DFT results

Q: What does r2SCAN+rVV10 give for Mg3HgTe4 (P-43m)?
A: The B<sub>0</sub> is 40 GPa.

Q: What does DFT-r2SCAN give for Mg<sub>2</sub>Ni<sub>9</sub>O<sub>13</sub> (Cm, #8)?
A: The B<sub>0</sub> is 192 GPa.

Task: estimate the r2SCAN+U result for Zn<sub>2</sub>V<sub>3</sub>O<sub>8</sub> (P6<sub>3</sub>mc, #186).
Answer: B<sub>0</sub> 163 GPa

Task: estimate the DFT-r2SCAN result for La<sub>4</sub>Cu<sub>2</sub>O (I4/mmm, #139).
Answer: B<sub>0</sub> 63 GPa

Task: estimate the r2SCAN+U result for Na<sub>4</sub>CrO<sub>5</sub> (I4, #79).
Answer: B<sub>0</sub> 51 GPa

Q: What does DFT-r2SCAN give for MnP-type PdSi (Pnma, #62)?
A: The B<sub>0</sub> is 163 GPa.

Task: estimate the DFT-r2SCAN result for CaPd<sub>2</sub>As (Pnma, #62).
Answer: B<sub>0</sub> 102 GPa

Task: estimate the DFT-r2SCAN result for Hf<sub>4</sub>Ni<sub>3</sub>As<sub>8</sub> (P-4m2, #115).
Answer: B<sub>0</sub> 139 GPa

Task: estimate the r2SCAN+U result for Mg14ZnMnO16 (P4/mmm).
Answer: B<sub>0</sub> 167 GPa

Task: estimate the DFT-r2SCAN result for Ti<sub>2</sub>TcHg (P4/mmm, #123).
Answer: B<sub>0</sub> 153 GPa

Task: estimate the DFT-r2SCAN result for CuScSeS (C2/m).
Answer: B<sub>0</sub> 67 GPa

Task: estimate the r2SCAN+U result for BaDy2NiO5 (Immm).
Answer: B<sub>0</sub> 148 GPa

Task: estimate the DFT-r2SCAN result for Sc<sub>2</sub>TeS<sub>2</sub> (Immm, #71).
Answer: B<sub>0</sub> 55 GPa

Task: estimate the DFT-r2SCAN result for MgTi<sub>5</sub>N<sub>6</sub> (C2/m, #12).
Answer: B<sub>0</sub> 274 GPa

Q: What does DFT-r2SCAN give for RaMn<sub>2</sub>As<sub>2</sub> (I4/mmm, #139)?
A: The B<sub>0</sub> is 49 GPa.

Task: estimate the DFT-r2SCAN result for Cr<sub>2</sub>B<sub>3</sub> (Cmcm, #63).
Answer: B<sub>0</sub> 213 GPa

Q: What does DFT-r2SCAN give for CrAlB (Cmcm, #63)?
A: The B<sub>0</sub> is 206 GPa.

Q: What does DFT-r2SCAN give for BaZn<sub>2</sub>O<sub>3</sub> (Immm, #71)?
A: The B<sub>0</sub> is 128 GPa.

Q: What does DFT-PBEsol give for Sr2Co4GaSi3 (P4mm)?
A: The B<sub>0</sub> is 86 GPa.

Q: What does DFT-r2SCAN give for ZnGaAlTe<sub>4</sub> (I-4, #82)?
A: The B<sub>0</sub> is 34 GPa.

Task: estimate the DFT-r2SCAN result for antiperovskite Fe<sub>3</sub>PtN.
Answer: B<sub>0</sub> 217 GPa

Task: estimate the r2SCAN+U result for BaCuV<sub>2</sub>O<sub>7</sub> (Pnma, #62).
Answer: B<sub>0</sub> 82 GPa

Q: What does r2SCAN+U give for Fe6Ti4O15 (P-1)?
A: The B<sub>0</sub> is 186 GPa.

Task: estimate the DFT-PBEsol result for MnPd<sub>3</sub>Zn<sub>12</sub> (P4/mmm, #123).
Answer: B<sub>0</sub> 128 GPa

Q: What does DFT-r2SCAN give for Mo<sub>3</sub>B<sub>2</sub> (P4/mbm, #127)?
A: The B<sub>0</sub> is 315 GPa.

Task: estimate the DFT (LDA) result for ScCoSi (Pnma, #62).
Answer: B<sub>0</sub> 161 GPa

Q: What does DFT-r2SCAN give for HfCu<sub>4</sub>Si<sub>2</sub> (P4<sub>2</sub>/mnm, #136)?
A: The B<sub>0</sub> is 162 GPa.

Q: What does r2SCAN+rVV10 give for SbPS<sub>4</sub> (P-1, #2)?
A: The B<sub>0</sub> is 16 GPa.

Q: What does DFT-r2SCAN give for Mg2SnGeP4 (I-4)?
A: The B<sub>0</sub> is 67 GPa.

Task: estimate the DFT-r2SCAN result for Zr<sub>2</sub>Ga (I4/mcm, #140).
Answer: B<sub>0</sub> 112 GPa

Q: What does DFT-PBEsol give for VCr<sub>2</sub>C<sub>2</sub> (Cmc2<sub>1</sub>, #36)?
A: The B<sub>0</sub> is 323 GPa.

Task: estimate the r2SCAN+U result for MnF<sub>2</sub> (Fm-3m, #225).
Answer: B<sub>0</sub> 116 GPa
In experiments on MnF2 (P42/mnm), the bulk modulus is 88.3 GPa (ultrasonics).